DFT results

r2SCAN gives W at the [1-100](11-22) STGB in hcp Ru (tilt axis [1-100], boundary plane (11-22)) (one solute atom per 0.95 nm²) (remark: not checked against measurements; the host has moments that may be an artifact) a solute energy at the fracture surface, left in place after cleavage, relative to substitutional solution in bulk Ru (negative = segregates) of 0.34 eV.